{"compound": "monoclinic hafnium oxide", "space_group": "#14", "system": "F–Nb complex (F_{i}–Nb_{Hf}), charge -1, spin 1/2, about C1 symmetry, nucleus: Nb with 7 O at 2.02 to 2.35 Å and 1 F at 2.50 Å, part of the defect and with the most spin", "method": "DD-PBE0 on HSE06 geometries", "remark": "not checked against measurements", "quadrupole coupling eQVzz/h of ⁹³Nb [MHz]": 80.6}
{"compound": "m-zirconia", "system": "vacancy–Nb complex (V_{O}–Nb_{Zr}), charge +2, spin 1/2, on the O site with 3 Zr at a mean 2.09 Å, about C1 symmetry, nucleus: Nb with 6 O at 1.93 to 2.24 Å, part of the defect and with the most spin", "method": "PBEsol on HSE06 geometries", "remark": "not checked against measurements", "quadrupole coupling eQVzz/h of ⁹³Nb [MHz]": 73.3}